| crystal | case | theory | remark | result |
|---|---|---|---|---|
| c-BN | Gd substituting for B | HSE06 | - | maximum stable charge state 1 e; lowest value of q among the stable charge states 0.00 e |
| NH₃-facilitated water attack on cluster-modeled SiCN (Si(CH₂SiH₃)(OH)₂-NHSiH₃) with Si-N bond rupture in an aqueous medium | 3 additional explicit water molecules, 1 M etchant, associative mechanism | B3LYP-D4/C-PCM | this method missed its lab check; ωB97M-V's Si-N barriers are far below those from measured etch rates | increase in Gibbs energy at 25 °C across the pair of points setting the barrier in ωB97M-V 83.1 kJ mol⁻¹ |
| α-cristobalite SiO₂(101) functionalized with 4.9 NH₂ groups per square nanometer | reaction N-H* + WF6 → N-WF5* + HF (first ligand exchange), 1.63 nm² supercell | RPBE//r²SCAN+rVV10 | r2SCAN+rVV10 missed its lab check on barriers; the surface is metastable, as it has a lower form | activation energy from the adsorbed state 0.87 eV; saddle-point energy relative to the reactant asymptote 1.08 eV; reverse barrier, largest rise from a minimum to a saddle 0.78 eV; overall barrier height including desorption, max(E_j − E_i) over all states i and later states j 1.08 eV |
| gas-phase ion-pair formation e⁻ + Co(vtms)(CO)2(NO) → Co(vtms)(CO)(NO)⁻ + CO⁺ + e⁻ | vtms: vinyltrimethylsilane | r²SCAN-D4//ωB97X-D3(BJ) | not checked against measurements; the double hybrid and the other functionals disagree | thermochemical threshold E_th(0 K) 14.02 eV |
| clean AlN(10-10) | reaction N2H4(g) → NH2* + NH2* (dissociative adsorption; NH2 goes to the Al atom and NH2 to the N atom) at two top atoms that face each other across a trough (bare Al and bare N), 1.23 nm² cell | rev-vdW-DF2//r²SCAN+rVV10 | r2SCAN+rVV10 missed its lab check on barriers | activation energy from the adsorbed state 2.38 eV; saddle-point energy relative to the reactant asymptote -0.24 eV; reverse barrier height 1.96 eV |
| aqueous cleavage of the Si-O bond of SiF-O at a corner of the cage Si4O6, whose other corners bear H (a cluster model of SiO2) by F⁻ | 3 additional explicit water molecules, 1 M etchant, associative mechanism | ωB97M-V/C-PCM//B3LYP-D4 | this method missed its lab check | overall free-energy barrier ΔG‡ (25 °C, largest climb from the reactants or any earlier minimum) 40.1 kJ mol⁻¹; log10 of the Eyring rate constant per bond (s⁻¹) at 25 °C and 1 M etchant 5.8 |
| amorphous Ga-Zn oxide (Ga:Zn = 1:2) | O atom (bonded to 4 Zn; to 5 Zn without the defect; 2.86 Å from the defect) at an O vacancy holding one H (charge +1; as H on metal; the missing O was bonded to 1 Ga and 3 Zn; nearest metals Ga at 1.9 Å, Zn at 2.0 Å, Zn at 2.5 Å, Zn at 2.6 Å and Zn at 3.5 Å) | HSE06 on r²SCAN geometries | such values missed their lab check; a learned potential made the glass | C_Q (e²qQ/h) of ¹⁷O 2.59 MHz |
| interstitial Na near the interface of SiO2 on Si3N4 | 4.8 Å into the amorphous Si3N4 from interface 2, bonded to 1 H + 3 N at charge +1 | HSE06 | one site in one model; shallow levels aren't counted | equilibrium charge state over the entire bandgap of amorphous Si₃N₄ 1 e |
| wet-etch step in which HF in water breaks the Zn-Se bond of the ZnSe cluster model Zn(OH)(H₂O)₂-SeH | 3 additional explicit H₂O, etchant at 1 mol L⁻¹, path starting with binding of the new group at the metal center | ωB97M-V/SMD//B3LYP-D4 | this method missed its lab check; the metal has fewer neighbors than in many solids, so may react far more easily than its film; the metal may hold too few waters; ωB97M-V's barriers on metals are below measured ones | overall free-energy barrier ΔG‡ (25 °C, largest climb from the reactants or any earlier minimum) 58.9 kJ mol⁻¹; log10 of the Eyring rate constant per bond (s⁻¹) at 25 °C and 1 M etchant 2.5 |
| amorphous GaZnO_x (Ga/Zn = 1/5) | O atom (bonded to 2 Ga and 2 Zn; to 2 Ga and 1 Zn without the defect; 2.33 Å from the defect) at an O vacancy holding two H (charge +2; as one H on metal and a hydroxyl; the missing O was bonded to 1 Ga and 3 Zn; nearest metals Ga at 1.8 Å, Zn at 1.9 Å, Zn at 2.5 Å, Ga at 3.2 Å and Zn at 3.2 Å) | HSE06 on r²SCAN geometries | such values missed their lab check; a learned potential made the glass | C_Q (e²qQ/h) of ¹⁷O -3.96 MHz |
| amorphous InZnO_x (In/Zn = 1/5) | O atom (bonded to 4 Zn; 2.92 Å from the defect) at an O vacancy holding one H (charge -1; as H on metal; the missing O was bonded to 1 In and 3 Zn; nearest metals Zn at 1.8 Å, Zn at 2.0 Å, Zn at 2.2 Å, In at 2.7 Å and Zn at 3.0 Å) | r²SCAN | such values missed their lab check; a learned potential made the glass; it may ionize in a larger cell; metals trap two of the electrons, and in HSE06 such forms are almost never as stable as charge +1; includes a lasting rearrangement of the glass | C_Q (e²qQ/h) of ¹⁷O 2.67 MHz; quadrupolar asymmetry 0.26 |
| Co_5 on unpassivated Si(100) p(2×2) (buckled-dimer reconstruction) | most stable configuration found, no reaction with the surface | r²SCAN+rVV10 | this method missed its lab check; an atom lies within the surface; may include a change of the surface itself; the intact adatom is only metastable; rests on an intact structure that is metastable against reacting with the surface | reaction energy for cluster(N) → cluster(N−1) + isolated adatom, all adsorbed 0.29 eV |